Computed values

At the r2SCAN+rVV10 level, a shorted capacitor of tetragonal (P4mm) BaTiO3 (001) between IrO2-ended SrIrO3(001) electrodes (17 cation planes thick, ending in BaO, cubic perovskite SrIrO3 strained to fit the film, abrupt single-domain model, at the interface that the polarization points away from) (remark: not checked against measurements) shows an interface distance d from the film's terminal cations to the electrode's first atomic layer of 2.12 angstrom, a rumpling of the electrode's first atomic plane of 0.20 angstrom, a net charge of the nearer electrode half by Bader partitioning, normalised to interface area of -1.13 e/nm², a ⟨q_Bader⟩ of the film's outermost O atoms of -1.18 e and a z(outermost O) − z(outermost cations) in the film (z pointing outward) of -0.01 angstrom.
According to LAK on r2SCAN geometries, an O atom (bonded to 1 In and 3 Zn at 1.98 to 2.11 Å) in amorphous indium zinc oxide with an atomic In:Zn ratio of 1:5 (defect-free quenched configuration #2) (remark: such values missed their lab check; a learned potential made the glass) has a ¹⁷O C_Q of -2.33 MHz.